Computed values

Task: estimate the DFT-LDA result for cubic K$_{3}$AlF$_{6}$ (Immm starting geometry).
Answer: energy relative to the Fm$\bar{3}$m phase 0.01 meV per atom